Calculated properties

Task: estimate the DFT-PBEsol result for trigonal Ba2SrCaTa2O9 (space group P-3m1) (remark: doubtful: the cell and its end members may not have kept one structure).
Answer: formation energy referenced to the P-3m1 phases of Ba3CaTa2O9 and Sr3CaTa2O9 -3.924 meV atom⁻¹